With r2SCAN meta-GGA, we obtain for La$_{3}$Ag$_{4}$Zn$_{4}$ in Immm a volume of 22.1 Å³ per atom.
With r2SCAN meta-GGA, we obtain for FeRh$_{3}$Ga$_{2}$ in P$\bar{3}$m1 a volume of 13.4 Å³ per atom.